DFT results

Q: What does harmonic transition-state theory on optB88-vdW//rev-vdW-DF2 give for the surface reaction SiH4* → SiH3* + H* over Ir(211) in the presence of 1.6 adsorbed acac groups per nm² (1.82 nm² cell, acac: acetylacetonate) (remark: the same calculation in rev-vdW-DF2 missed its lab check on clean surfaces' barriers; the layer has a lower arrangement that the search missed; counts from the reactant's rearranged layer; the search may have missed a lower arrangement of the layer; the saddle is mainly another motion than the bond's breaking; further bonds break past the saddle)?
A: The log10 of the reactive sticking coefficient at 300 °C, neglecting site blocking by the layer is -4.4.

Task: estimate the ωB97M-V//ωB97X-D3(BJ) result for the gas-phase protolysis RhCp(CO)2 + HBr → RhBr(CO)2 + CpH.
Answer: Eckart κ(T) for the highest transition state at T = 100 °C 2.2, Eckart κ(T) for the highest transition state at T = 200 °C 1.7, Eckart κ(T) for the highest transition state at T = 300 °C 1.4 and Eckart κ(T) for the highest transition state at T = 400 °C 1.3

Task: estimate the r²SCAN on HSE06 geometries result for Ag on Si's site in 4H-SiC (P63mc) (4H polytype, charge +1, spin 1, on the hexagonal site of Si, about C1 symmetry, nucleus: Si with 4 C at 1.85 to 1.89 Å, 1.85 Å from the atom with the most spin) (remark: the isotropic part lacks core polarization).
Answer: Si-29 contact hyperfine constant 10.5 MHz and ²⁹Si anisotropic HFCC A_aniso (A∥ = A_iso + 2A_aniso) -0.28 MHz

Q: What does rev-vdW-DF2 give for the reaction Al(EtCp)Cl* → AlCl* + (EtCp)* on Al-terminated Ni2Al3(10-11) (remark: this method missed its lab check; DFT didn't follow the whole path)?
A: The activation energy from the adsorbed reactant is 0.60 eV.

Task: estimate the RPBE//r²SCAN+rVV10 result for the ligand transfer F* + Zn(CH3)2 → CH3* + ZnF(CH3), which hands CH3 to a top Hf atom (originally bonded to 5 F and 3 O) on F-terminated m-HfO2(-111) (18.3 F nm⁻²) (1.31 nm² surface cell) (remark: not checked against measurements; the starting site has a lower form; the surface is metastable, as it has a lower form).
Answer: energy of the deepest well located, relative to the separated reactants -0.87 eV and reaction energy from the strongest-bound state located to the separated products 2.20 eV

Task: estimate the rev-vdW-DF2//r²SCAN+rVV10 result for the etch step *GaCl + *O + HCl(g) → *GaCl-Cl + *O-H (HCl splitting its H-Cl bond; once the site has reacted with 1 HCl) on bare amorphous InGaZnO4 (at a site with one Ga that starts bonded to O at 1.82, O at 1.85, O at 1.87 and Cl at 2.14 Å, 1.16 nm² cell) (remark: not checked against measurements; one patch of a glass that a learned potential made).
Answer: pre-reaction adsorption energy (negative = favorable) -0.68 eV

Q: What does r²SCAN give for an As dangling bond (backed by two Ga and one As) near the interface of Al2O3 on As-terminated GaAs(001) (1.6 Å into the GaAs from interface 2, the lower As-terminated (001) face of GaAs against Al2O3, total charge 0, reaction: As-H → H in one of that atom's back bonds) (remark: one path at one site in one model; the bonds that change differ from those named; the reactants have a lower arrangement; not checked against measurements)?
A: The forward energy barrier is 0.49 eV and the energy of reaction (final minus initial state) is -0.62 eV.

Q: What does PBE0-D3(BJ)//ωB97X-D3(BJ) give for the gas-phase dissociative ionization e⁻ + Al(OH)(Me-amd)2 → Al(Me-amd)2⁺ + OH + 2 e⁻ (Me-amd: N,N'-dimethylacetamidinato) (remark: not checked against measurements)?
A: The thermodynamic threshold (T = 0 K) is 9.09 eV.

Q: What does RPBE on r²SCAN geometries give for Cr migration by the vacancy mechanism in Ni3Si (Pm-3m) (on Ni's site, paired with a vacancy of Ni) (remark: not checked against measurements; an upper bound; activation energies built on it missed their lab check)?
A: The 3D migration barrier is 0.84 eV and the E_saddle,max (solute hops) − E_min (solute–vacancy pair) is 0.67 eV.

Q: What does HSE06 ΔSCF give for a Zn atom (bonded to 4 O at 1.93 to 2.02 Å; 3.1 Å from the defect's centre; 0.5 Å into the amorphous In3GaZn2O8 from the interface) at an O vacancy with added NH (charge +6; 0.6 Å into the amorphous In3GaZn2O8 from the interface) in a stack of bilayer of a-Al2O3 on top of a-In3GaZn2O8 (remark: atoms' shifts narrowly missed their lab check; one small model of the interface; includes a wider rearrangement of the stack; an unsure alignment; atoms move off their sites; the passivant doesn't stay bonded at the defect)?
A: The Zn 2p BE shift (reference: mean peak position inside the amorphous In3GaZn2O8, defect absent) is 1.90 eV.

Q: What does r²SCAN on HSE06 geometries give for the La_Al–Mg_Al center in sapphire (Al2O3) (charge 0, spin 1/2, about C1 symmetry, nucleus: La with 10 O at 2.14 to 3.01 Å, part of the defect, 4.1 Å from the atom with the most spin) (remark: the isotropic part lacks core polarization)?
A: The ¹³⁹La isotropic hyperfine coupling constant is 64.1 MHz and the anisotropic HF constant b of ¹³⁹La (defined by A∥ = a + 2b) is 66.5 MHz.

Task: estimate the r²SCAN+rVV10 result for a zero-bias junction of FE Hf0.5Zr0.5O2(001) (Pca2_1) with Ti-terminated TiN(111) on both sides (8 cation planes thick, ordered alloy, rock-salt TiN strained to fit the film, single domain, polarization counted from cubic fluorite, with Si in place of all the outermost cations at its top interface, polarized toward the top interface) (remark: not checked against measurements).
Answer: mean out-of-plane polar cation–anion displacement δz in the bulk crystal 0.29 Å